Crystal	Space group	System	Functional	Remark	Result
Mg<sub>4</sub>AuZn<sub>3</sub>	R-3m	-	vdW-DF2	-	density of states within about 0.4 eV of the Fermi level 0.340 states/eV per atom
BaYMn4P4	P4/mmm	neutral Mn vacancy, 40-atom cell	DFT-PBEsol	-	density of states within about 0.4 eV of the Fermi level 0.714 states/eV per atom; spin polarisation near the Fermi level -18.70 %; net spin moment of the cell 20.21 μB; largest spin moment on one atom 1.784 μB
Nb<sub>2</sub>SnTe<sub>6</sub>	C2/m	-	DFT-HSE06	-	density of states within about 0.4 eV of the Fermi level 0.423 states/eV per atom
NbMoN	P4/nmm	-	LAK	-	density of states within about 0.4 eV of the Fermi level 0.297 states/eV per atom
Ra<sub>2</sub>LuMoO<sub>6</sub>	Fm-3m	-	DFT-r2SCAN	-	density of states within about 0.4 eV of the Fermi level 0.419 states/eV per atom
SnGe	Cm	silicon substituting for germanium (SiGe) (site 4 of 4), 1 in 16	optB88-vdW	-	density of states within about 0.4 eV of the Fermi level 0.158 states/eV per atom
LaAuAs	P6<sub>3</sub>/mmc	silver substituting for gold (AgAu), 1 in 8	DFT-HSE06	-	density of states within about 0.4 eV of the Fermi level 0.528 states/eV per atom
Cr2Ir3B5	Imm2	neutral Ir-on-Cr antisite, 50-atom cell	DFT-HSE06	-	density of states within about 0.4 eV of the Fermi level 0.340 states/eV per atom
NbFe<sub>8</sub>Al<sub>3</sub>	P3m1	-	DFT-r2SCAN	-	density of states within about 0.4 eV of the Fermi level 0.636 states/eV per atom; spin polarisation near the Fermi level -12.74 %; largest spin moment on one atom 2.467 μB
Heusler TaCo<sub>2</sub>Al	-	copper substituting for cobalt (CuCo), 1 in 16	rev-vdW-DF2	-	density of states within about 0.4 eV of the Fermi level 0.553 states/eV per atom; spin polarisation near the Fermi level -0.06 %; net spin moment of the cell 13.96 μB; largest spin moment on one atom 1.015 μB
CaScB<sub>4</sub>	P6/mmm	-	DFT-PBEsol	-	density of states within about 0.4 eV of the Fermi level 0.251 states/eV per atom
Zr<sub>5</sub>In<sub>3</sub>	P6<sub>3</sub>/mcm	neutral vacancy on the indium sublattice (VIn), 32-atom cell	MS0	-	density of states within about 0.4 eV of the Fermi level 1.006 states/eV per atom
PuIr<sub>3</sub>B<sub>2</sub>	P6/mmm	-	MS-B86bl	-	density of states within about 0.4 eV of the Fermi level 0.942 states/eV per atom; spin polarisation near the Fermi level 79.17 %; largest spin moment on one atom 5.203 μB
TiFeNiAl	F-43m	neutral vacancy on the iron sublattice (VFe), 32-atom cell	DFT (LDA)	-	density of states within about 0.4 eV of the Fermi level 0.735 states/eV per atom; spin polarisation near the Fermi level 2.50 %; net spin moment of the cell 1.128 μB; largest spin moment on one atom 0.161 μB
CaLaCo<sub>4</sub>Ge<sub>4</sub>	P4/mmm	strontium substituting for lanthanum (SrLa), 1 in 4	DFT-PBEsol	-	density of states within about 0.4 eV of the Fermi level 0.672 states/eV per atom
Ti<sub>5</sub>Pt	Cmmm	-	vdW-DF-cx	-	density of states within about 0.4 eV of the Fermi level 1.345 states/eV per atom
Mn<sub>3</sub>Cu<sub>4</sub>Ge<sub>2</sub>	P-62m	silicon substituting for germanium (SiGe), 1 in 6	DFT-HSE06	-	density of states within about 0.4 eV of the Fermi level 0.232 states/eV per atom; spin polarisation near the Fermi level -9.24 %; net spin moment of the cell 32.99 μB; largest spin moment on one atom 3.896 μB
MgLaAgSi2	I-4m2	neutral Ag-on-La antisite, 25-atom cell	DFT-HSE06	-	density of states within about 0.4 eV of the Fermi level 0.248 states/eV per atom
Hf3Ti3Al2	Pmmm	-	MVS	-	density of states within about 0.4 eV of the Fermi level 0.979 states/eV per atom
Ba4Ni	Fdd2	-	vdW-DF2	-	density of states within about 0.4 eV of the Fermi level 1.018 states/eV per atom
La<sub>2</sub>IrRh<sub>3</sub>Ga<sub>4</sub>	P-4m2	neutral nitrogen interstitial (N<sub>i</sub>), 30-atom cell	DFT-r2SCAN	-	density of states within about 0.4 eV of the Fermi level 0.414 states/eV per atom
TiNb<sub>2</sub>Mo<sub>2</sub>Co	I4/mmm	-	HISS	-	density of states within about 0.4 eV of the Fermi level 0.588 states/eV per atom
YGa<sub>2</sub>Sb	P4/mmm	aluminum substituting for antimony (AlSb), 1 in 8	r²SCAN-L	-	density of states within about 0.4 eV of the Fermi level 0.396 states/eV per atom
Sc<sub>2</sub>IrInO<sub>8</sub>	Cmmm	neutral lithium interstitial (Li<sub>i</sub>), 24-atom cell	HSEsol	-	density of states within about 0.4 eV of the Fermi level 0.187 states/eV per atom
Ti2TaNbRu2Al10	I4/mmm	-	DFT-HSE06	-	density of states within about 0.4 eV of the Fermi level 0.492 states/eV per atom; highest zone-centre vibration of the computed cell 383.4 cm⁻¹; energy of mixing from TiTaRuAl5 and TiNbRuAl5 in the P4/mmm structure -0.297 meV/atom
MgY2AlN	P4/mmm	-	DFT (LDA)	-	density of states within about 0.4 eV of the Fermi level 0.264 states/eV per atom
Cs<sub>2</sub>MnFeC<sub>6</sub>N<sub>6</sub>	I4/mmm	boron substituting for carbon (BC), 1 in 12	DFT-PBEsol	-	density of states within about 0.4 eV of the Fermi level 0.230 states/eV per atom; spin polarisation near the Fermi level -96.80 %; net spin moment of the cell 3 μB; largest spin moment on one atom 1.282 μB
Ba3Ag8	Immm	Li substituting for Ag (site 1 of 4), 1 in 24	DFT-PBEsol	doubtful: it relaxed to a cell whose proportions differ from the given one's by over 8%	density of states within about 0.4 eV of the Fermi level 0.394 states/eV per atom
BaMgZn<sub>2</sub>Al<sub>2</sub>	P-3m1	-	DFT-r2SCAN	-	density of states within about 0.4 eV of the Fermi level 0.436 states/eV per atom
CoPd9Cu2	P4/mmm	neutral H interstitial, 48-atom cell	N12	not the ground state	density of states within about 0.4 eV of the Fermi level 1.155 states/eV per atom; spin polarisation near the Fermi level -27.75 %; largest spin moment on one atom 1.936 μB
WRu<sub>5</sub>Si<sub>4</sub>	P4/mmm	palladium substituting for ruthenium (PdRu) (8-fold site), 10% Pd	DFT-r2SCAN	-	density of states within about 0.4 eV of the Fermi level 0.328 states/eV per atom
TiV<sub>2</sub>MoSi<sub>2</sub>	Pm	-	BEEF-vdW	-	density of states within about 0.4 eV of the Fermi level 0.759 states/eV per atom